RbZnSb (rubidium zinc antimonide) [P63/mmc, No. 194] was studied in PET-MAD-S 1.6 (machine-learned potential), where its single-crystal elastic constant C44 equals 12.89 GPa, its Poisson's ratio νH in the Hill approximation equals 0.205, its longitudinal wave velocity of the polycrystalline aggregate equals 3.440 km/s, its speed of sound (shear waves, polycrystal) equals 2.096 km/s and its elastic Debye temperature θD equals 214.1 K. Within hybrid DFT (HSE06), the Mg-Nb-Ru compound MgNb2Ru3 [P4/mmm, No. 123] is found to have a single-crystal elastic constant C44 of 95.63 GPa, a Poisson's ratio νH in the Hill approximation of 0.248, a longitudinal wave velocity of the polycrystalline aggregate of 6.060 km/s, a speed of sound (shear waves, polycrystal) of 3.508 km/s and an elastic Debye temperature θD of 465.0 K. Within PET-OMAD-S (machine-learned potential), ZrTiMo [P3m1] is found to have a single-crystal elastic constant C44 of 51.44 GPa, a Poisson's ratio νH in the Hill approximation of 0.392, a longitudinal wave velocity of the polycrystalline aggregate of 4.727 km/s, a speed of sound (shear waves, polycrystal) of 1.990 km/s and an elastic Debye temperature θD of 258.7 K. Within PET-OMat-S (machine-learned potential), RbMgAs (rubidium magnesium arsenide) [P4/nmm, No. 129] is found to have a single-crystal elastic constant C44 of 11.45 GPa, a Poisson's ratio νH in the Hill approximation of 0.218, a longitudinal wave velocity of the polycrystalline aggregate of 3.508 km/s, a speed of sound (shear waves, polycrystal) of 2.105 km/s and an elastic Debye temperature θD of 224.1 K. Within PET-OMAD-S (machine-learned potential), Ga2Te5 (gallium telluride) [I4/m, No. 87] is found to have a single-crystal elastic constant C44 of 21.56 GPa, a Poisson's ratio νH in the Hill approximation of 0.123, a longitudinal wave velocity of the polycrystalline aggregate of 2.928 km/s, a speed of sound (shear waves, polycrystal) of 1.919 km/s and an elastic Debye temperature θD of 201.5 K. Zr3PdAl3Ge2 (zirconium palladium aluminum germanide) [P-62m, No. 189] was studied in PET-OMat-S (machine-learned potential), where its single-crystal elastic constant C44 equals 70.62 GPa, its Poisson's ratio νH in the Hill approximation equals 0.404, its longitudinal wave velocity of the polycrystalline aggregate equals 4.801 km/s, its speed of sound (shear waves, polycrystal) equals 1.929 km/s and its elastic Debye temperature θD equals 249.5 K. Within PET-MAD-S 1.6+D3(BJ) (machine-learned potential), AuSnAs (gold tin arsenide) [R3m, No. 160] is found to have a single-crystal elastic constant C44 of 5.30 GPa and a Poisson's ratio νH in the Hill approximation of 0.353. Within MACE-MPA-0 (machine-learned potential), the Ta-Fe-Mn compound Ta2Fe3Mn [R-3m, No. 166] is found to have a single-crystal elastic constant C44 of 49.48 GPa, a Poisson's ratio νH in the Hill approximation of 0.368, a longitudinal wave velocity of the polycrystalline aggregate of 4.791 km/s, a speed of sound (shear waves, polycrystal) of 2.192 km/s and an elastic Debye temperature θD of 312.4 K. Within SevenNet-l3i5 (machine-learned potential), MgZn5Se4Te2 [P31m] is found to have a single-crystal elastic constant C44 of 14.93 GPa, a Poisson's ratio νH in the Hill approximation of 0.339, a longitudinal wave velocity of the polycrystalline aggregate of 3.890 km/s, a speed of sound (shear waves, polycrystal) of 1.922 km/s and an elastic Debye temperature θD of 216.1 K. In3GaSe3S [R3m] was studied in rVV10, where its single-crystal elastic constant C44 equals 9.41 GPa and its Poisson's ratio νH in the Hill approximation equals 0.286. Within PET-OMAD-S (machine-learned potential), BeAg2Br4 (beryllium silver bromide) [I-42m, No. 121] is found to have a single-crystal elastic constant C44 of 7.06 GPa, a Poisson's ratio νH in the Hill approximation of 0.383, a longitudinal wave velocity of the polycrystalline aggregate of 2.220 km/s, a speed of sound (shear waves, polycrystal) of 0.967 km/s and an elastic Debye temperature θD of 106.8 K. SrMg2PtIn [I4mm] was studied in PET-OMat-S (machine-learned potential), where its single-crystal elastic constant C44 equals 23.71 GPa, its Poisson's ratio νH in the Hill approximation equals 0.332, its longitudinal wave velocity of the polycrystalline aggregate equals 3.401 km/s, its speed of sound (shear waves, polycrystal) equals 1.706 km/s and its elastic Debye temperature θD equals 194.2 K. Cd3Hg2Zn2Te7 (cadmium mercury zinc telluride) [R3m, No. 160] was studied in Stillinger-Weber (force field), where its single-crystal elastic constant C44 equals 15.29 GPa, its Poisson's ratio νH in the Hill approximation equals 0.324, its longitudinal wave velocity of the polycrystalline aggregate equals 3.292 km/s, its speed of sound (shear waves, polycrystal) equals 1.680 km/s and its elastic Debye temperature θD equals 176.2 K. Within MACE-MPA-0 (machine-learned potential), RuMo3C2N2 [P-3m1, No. 164] is found to have a single-crystal elastic constant C44 of 133.8 GPa, a Poisson's ratio νH in the Hill approximation of 0.311, a longitudinal wave velocity of the polycrystalline aggregate of 7.807 km/s, a speed of sound (shear waves, polycrystal) of 4.090 km/s and an elastic Debye temperature θD of 632.4 K. Within MACE-MPA-0 (machine-learned potential), In5N2P2As [R3m, No. 160] is found to have a single-crystal elastic constant C44 of 22.18 GPa, a Poisson's ratio νH in the Hill approximation of 0.334, a hardness (Vickers, empirical estimate) of 3.919 GPa, a longitudinal wave velocity of the polycrystalline aggregate of 4.383 km/s, a speed of sound (shear waves, polycrystal) of 2.189 km/s and an elastic Debye temperature θD of 258.4 K. the Ta-Rh compound TaRh [P4/nmm, No. 129] was studied in PET-OMAD-S (machine-learned potential), where its single-crystal elastic constant C44 equals 99.44 GPa and its Poisson's ratio νH in the Hill approximation equals 0.404.